An In-for-Mg substitution in ordered Mg<sub>0.25</sub>Zn<sub>0.75</sub>S in Pmm2 (on 1 of 4 sublattice sites) was studied in OFR2, where its total spin magnetic moment of the cell equals 0.926 Bohr magnetons and its max. atomic spin moment m<sub>s</sub> equals 0.264 Bohr magnetons.
Within r2SCAN+D3(BJ), neutral Cu in an interstitial position in SrSiV<sub>2</sub>O<sub>8</sub> in P-3 (36-atom simulation cell) is found to have a total spin magnetic moment of the cell of 1 Bohr magnetons.
Within TASK, a neutral O vacancy (site 2 of 5) in LiUBO5 in P21/c (32-atom cell) is found to have a total spin magnetic moment of the cell of 2 Bohr magnetons and a max. atomic spin moment m<sub>s</sub> of 1.560 Bohr magnetons.
A Rh-for-Mg substitution in MgCN<sub>2</sub> in R-3m (on 1 of 16 sublattice sites) was studied in DFT (r2SCAN), where its total spin magnetic moment of the cell equals 0.999 Bohr magnetons and its max. atomic spin moment m<sub>s</sub> equals 0.704 Bohr magnetons.